Formula	Symmetry	Theory	Result
tetragonal YRu4Sn6	I-42m	DFT (r2SCAN)	formation energy -0.33 eV/atom
orthorhombic BaCd2O3	Pmmn	DFT (r2SCAN)	energy above hull 18 meV/atom; cohesive energy 3.89 eV/atom; density 7.07 g/cm³
cubic Fr2NaMoI6	Fm-3m	r2SCAN+U+rVV10	mean Bader charge (Fr) 0.85 e; mean Bader charge (Na) 0.87 e; mean Bader charge (Mo) 1.29 e; mean Bader charge (I) -0.64 e
trigonal HgSiAsH	P3m1	r2SCAN+rVV10	formation energy 0.03 eV/atom